HSEsol gives delafossite AgInO2 (R-3m) (-1.2% uniaxial strain along [1-100]) a min. optical phonon freq. at Γ (imag. as negative) of 83.77 1/cm.